First-principles data

We ran LAK + defect scattering theory on Ni on Si's site in CoSi2 in Fm-3m (remark: not checked against measurements) and found that its residual resistivity in the dilute limit is 25.4 μΩ cm per at.%.

We ran PBEsol + defect scattering theory on a boron interstitial defect (B_i) in NiAl in Pm-3m (remark: not checked against measurements) and found that its residual resistivity in the dilute limit is 6.63 μΩ cm per at.%.

When a boron interstitial defect (B_i) in ZrSi2 in Cmcm is calculated with r2SCAN + defect scattering theory (remark: not checked against measurements), the residual resistivity in the dilute limit (averaged over directions) is 35.4 μΩ cm per at.%, the residual resistivity in the dilute limit (along a) is 25.6 μΩ cm per at.%, the residual resistivity in the dilute limit (along b) is 58.0 μΩ cm per at.% and the residual resistivity in the dilute limit (along c) is 22.6 μΩ cm per at.%.

We ran r2SCAN + defect scattering theory on a germanium-for-titanium substitution (GeTi) in TiSi2 in Fddd (a < b < c axis setting) (remark: not checked against measurements) and found that its residual resistivity in the dilute limit (averaged over directions) is 32.6 μΩ cm per at.%, its residual resistivity in the dilute limit (along a) is 34.1 μΩ cm per at.%, its residual resistivity in the dilute limit (along b) is 34.1 μΩ cm per at.% and its residual resistivity in the dilute limit (along c) is 29.7 μΩ cm per at.%.